We ran r²SCAN+rVV10 on a bilayer of GaSe-type Ga2SeTe (Se-Ga-Ga-Te from the bottom) on SnSe2 in AbC BccB stacking (sites lettered from the bottom, anions in capitals, strained to a common lattice) (remark: not checked against measurements) and found that its zone-center VBM energy with the top-side vacuum level set to zero is -5.162 eV, its fraction of the VBM probability density in layer 1 from the bottom is 0.00 %, its fraction of the VBM probability density in layer 2 from the bottom is 100 %, its M-point conduction-band minimum (CBM) measured from the upper-surface vacuum level is -4.923 eV, its layer 1 character of the conduction-band minimum (bottom layer = 1) is 97 % and its layer 2 character of the conduction-band minimum (bottom layer = 1) is 3 %. When a 5-layer stack of MoSe2 in AbA CaC BcB CaC AbA stacking (sites lettered from the bottom, anions in capitals) is calculated with optB86b-vdW (remark: not checked against measurements), the Ev vs. top-surface vacuum level is -5.250 eV and the CBM energy referenced to the top-surface vacuum level is -4.317 eV. We ran optB86b-vdW on a bilayer of GaSe-type In2SSe (S-In-In-Se from the bottom) in AbbA BccB stacking (sites lettered from the bottom, anions in capitals) (remark: not checked against measurements) and found that its Ev vs. top-surface vacuum level is -5.830 eV and its CBM energy referenced to the top-surface vacuum level is -4.689 eV. When an AP-stacked heterobilayer of GaSe-structured AlS over HfS2 with the AbC BaaB stacking sequence (sites lettered from the bottom, anions in capitals, strained to a common lattice) is calculated with rev-vdW-DF2 (remark: not checked against measurements), the Ev vs. top-surface vacuum level is -6.307 eV and the CBM energy referenced to the top-surface vacuum level is -5.377 eV.